| formula | case | functional | remark | adsorption energy, negative when adsorption is favourable [eV] |
|---|---|---|---|---|
| BF₃ adsorbed on silicon (100)-(2×1) with one OH and one H on every dimer, the OH groups lined up on the same side of the row | molecularly adsorbed at 0.85 per nm² | r2SCAN+rVV10 | not checked against measurements | -0.95 |
| H₂S adsorbed on the α-cristobalite SiO₂ (101) surface (4.9 single silanols nm⁻²) | molecularly adsorbed at 0.61 per nm² | RPBE-D3//r2SCAN+rVV10 | the same calculation in r2SCAN+rVV10 missed its lab check | -0.38 |